{"formula": "ordered Cs0.5KRb0.5AuP", "sg": "Pm, no. 6", "case": "-2% (001) biaxial strain", "xc": "r2SCAN", "remark": "without LO-TO splitting", "top zone-centre optical mode [cm-1]": 311}
{"formula": "IrPt3", "sg": "P4/mmm", "xc": "r2SCAN", "remark": "without LO-TO splitting", "top zone-centre optical mode [cm-1]": 188}
{"formula": "SrNbP2O8", "sg": "C2/m", "xc": "r2SCAN", "remark": "without LO-TO splitting", "top zone-centre optical mode [cm-1]": 1198}
{"formula": "W2CoPt", "sg": "Pmm2, no. 25", "xc": "PET-OMat-S (machine-learned potential)", "remark": "without LO-TO splitting", "top zone-centre optical mode [cm-1]": 192}
{"formula": "LaNiAs", "sg": "P6_3/mmc, no. 194", "xc": "PBEsol", "remark": "without LO-TO splitting", "top zone-centre optical mode [cm-1]": 239}
{"formula": "MgYPtGe2", "sg": "I-4m2", "xc": "PET-OMat-S (machine-learned potential)", "remark": "without LO-TO splitting", "top zone-centre optical mode [cm-1]": 300}
{"formula": "ordered Hg0.5Zn0.5SnSb2", "sg": "I-4, no. 82", "xc": "r2SCAN", "remark": "without LO-TO splitting", "top zone-centre optical mode [cm-1]": 187}
{"formula": "Ca3Mg2Cu2As4", "sg": "P-3m1, no. 164", "xc": "HSE06", "remark": "without LO-TO splitting", "top zone-centre optical mode [cm-1]": 299}